Calculated properties

Within hybrid DFT (HSE06), PdLa₂Mg₂ [I4/mmm, #139] (remark: without LO-TO splitting) is found to have a highest Γ-point phonon frequency of 218 cm-1.